Computed values

- HgGaCl4 (space group P-1), +2.4% uniaxial strain along [100]: HSE06+D3 a 6.702 Å, b 6.738 Å, c 9.399 Å, crystallographic density Dx 3.822 g/cm^3, mean NN distance 2.237 Å, distance from mercury to the closest atom in its first coordination shell 2.496 Å
- Zn2Sb2O7 (space group C2/m, no. 12): HSE06+BSE n_BSE(589 nm) 1.984